Simulation summary

orthorhombic ordered Sc0.5Ga0.5N (Pmc21, No. 26) | PBEsol, with HSE06's band energies | absolute value of the Seebeck coefficient S at n = 10¹⁸ cm⁻³ (n-type, same model): 320 μV K⁻¹ | n-type density-of-states effective mass from HSE06 bands: 0.33 m₀